Simulation summary

Ti5TaO3 [P31m]; r²SCAN; net spin moment 0.00 μB/atom
trinickel boride [Pnma]; r²SCAN+rVV10; net spin moment 0.00 μB/atom
Mg3 O16 Pt4 Zn5 [P2/m]; HSE06; net spin moment 0.00 μB/atom
Ba1 Cu2 O2 [I4₁/amd]; r²SCAN+rVV10; net spin moment 0.00 μB/atom
CeIn7(BO3)8 [R-3]; r²SCAN (remark: the magnetic order is undecided); net spin moment 0.03 μB/atom
TiPtSi [F-43m]; r²SCAN+rVV10; net spin moment 0.00 μB/atom
In1 Pt2 Zr1 [P6₃/mmc]; r²SCAN; net spin moment 0.00 μB/atom
LaTeF [P63/mmc]; r²SCAN+rVV10; net spin moment 0.00 μB/atom
Ru1 V3 [Fm3̄m]; r²SCAN (remark: the magnetic order is undecided); net spin moment 0.00 μB/atom
Bi12 Se19 [R3̄m]; r²SCAN+rVV10; net spin moment 0.00 μB/atom
B32 F3 Mg8 Sc24 [P3m1]; r²SCAN (remark: the magnetic order is undecided); net spin moment 0.05 μB/atom
Ba1 Ca1 O4 [Pca2₁]; r²SCAN; net spin moment 0.00 μB/atom
Ba₂(SO₄)₂·H₂O [P3₁]; r²SCAN; net spin moment 0.00 μB/atom
Be1 Cs1 Sb1 Si1 Te2 [P222₁]; HSE06+D3; net spin moment 0.00 μB/atom
Se8 Zr5 [Cm]; r²SCAN+rVV10; net spin moment 0.00 μB/atom
molybdenum diphosphide [Pnma]; r²SCAN; net spin moment 0.00 μB/atom
Al2 As2 Cd1 Te1 [Cmc2₁]; r²SCAN; net spin moment 0.00 μB/atom
As7 Be8 Mn1 Na7 O32 Si1 [I4̄]; r²SCAN (remark: the magnetic order is undecided); net spin moment 0.09 μB/atom
Pt8 Y1 [I4/mmm]; r²SCAN; net spin moment 0.00 μB/atom
Cs2RbLi2Te2 [I4/mmm]; r²SCAN+rVV10; net spin moment 0.00 μB/atom
B5 C2 N5 [P1̄]; r²SCAN; net spin moment 0.00 μB/atom
Ti9Ir7N2 [Pm-3m]; r²SCAN (remark: the magnetic order is undecided); net spin moment 0.11 μB/atom
As12 Nd11 Se11 [Pm]; r²SCAN+rVV10 (remark: 4f moments left out); net spin moment 0.00 μB/atom
Na1 Pd1 Sn1 [Pnma]; r²SCAN; net spin moment 0.00 μB/atom